We ran PBEsol on Pt6In8Si [R-3] and found that its calculated bandgap energy is 0.00 eV.
We ran LDA+U on a 2D sheet of CoTeI [C2/m] (3 layers thick) and found that its calculated bandgap energy is 0.35 eV.
When the (0001) face of MgNi6Ga8 [R-3] (9.6 Å thick film) is calculated with r2SCAN-L, the calculated bandgap energy is 0.00 eV.
We ran PBEsol on the (0 1 0) face of Hf2Co4Ga3 [C2/m] (8.6 Å thick film) and found that its calculated bandgap energy is 0.00 eV.
We ran r2SCAN+D3(BJ)-ATM+SOC on a 2D sheet of Hf2ZrSnS8 [C2/m] (1-layer-thick film) and found that its calculated bandgap energy is 1.29 eV.
We ran HSE06 on the (0 1 0) face of Ca4AgCuN2 [Amm2] (8.8 Å thick film) and found that its calculated bandgap energy is 0.00 eV.
We ran PBEsol on the (10-10) face of CsK2At3 [P-3m1] (9.0 Å thick film) and found that its calculated bandgap energy is 2.36 eV.
When Ba5Se4Te [I4/m] is calculated with TASK, the calculated bandgap energy is 3.27 eV.
We ran CAM-B3LYP on Rb4K4Ag4As3P [Cm] and found that its calculated bandgap energy is 4.19 eV.
We ran HSE06 on Cs5AuAsP [R3m] and found that its calculated bandgap energy is 1.44 eV.
When La3Pt2NiZnSn2 [Amm2] is calculated with HSE06, the calculated bandgap energy is 0.00 eV.
When ScSeS [P-1] is calculated with AM05, the calculated bandgap energy is 1.16 eV.